Task: estimate the r²SCAN+rVV10 result for C10H6N2O2 [#2].
Answer: mean Bader effective charge Q_B of C 0.41 e, mean Bader effective charge Q_B of H 0.11 e, mean Bader effective charge Q_B of O -1.16 e and mean Bader effective charge Q_B of N -1.25 e

Task: estimate the r2SCAN meta-GGA result for ErPdSn [Pnma].
Answer: mean Bader effective charge Q_B of Er 1.63 e, mean Bader effective charge Q_B of Pd -1.22 e and mean Bader effective charge Q_B of Sn -0.41 e

Q: What does r2SCAN meta-GGA give for Sr2Rh2Zn [#71]?
A: The mean Bader effective charge Q_B of Sr is 1.25 e, the mean Bader effective charge Q_B of Rh is -1.20 e and the mean Bader effective charge Q_B of Zn is -0.10 e.

Q: What does r²SCAN+U give for Pb2MnPuO6 [C2/m]?
A: The mean Bader effective charge Q_B of Pb is 1.38 e, the mean Bader effective charge Q_B of Mn is 1.84 e, the mean Bader effective charge Q_B of Pu is 2.50 e and the mean Bader effective charge Q_B of O is -1.18 e.

Task: estimate the r2SCAN meta-GGA result for Y2Pd9Pt [#123].
Answer: mean Bader effective charge Q_B of Y 1.73 e, mean Bader effective charge Q_B of Pd -0.36 e and mean Bader effective charge Q_B of Pt -0.25 e

Task: estimate the r²SCAN+rVV10 result for SbSCl9 [#166].
Answer: mean Bader effective charge Q_B of Sb 2.35 e, mean Bader effective charge Q_B of S 1.00 e and mean Bader effective charge Q_B of Cl -0.37 e

Task: estimate the r2SCAN meta-GGA result for TaNi4Ga3 [R-3m].
Answer: mean Bader effective charge Q_B of Ta 1.25 e, mean Bader effective charge Q_B of Ni -0.48 e and mean Bader effective charge Q_B of Ga 0.23 e

Task: estimate the r2SCAN meta-GGA result for Sr3Ag3Al [#12].
Answer: mean Bader effective charge Q_B of Sr 1.29 e, mean Bader effective charge Q_B of Ag -1.41 e and mean Bader effective charge Q_B of Al 0.35 e